Calculated properties

We ran r2SCAN on Ge at the [1-210](20-21) STGB in hcp Ru (tilt axis [1-210], boundary plane (20-21)) (solute at its minimum-energy site, area per solute 0.72 nm²) and found that its smallest Ge-Ru spacing around the Ge solute is 2.44 angstrom, its net Bader charge of the Ge solute is 0.15 e and its Ge solute Voronoi volume is 14.0 Å3.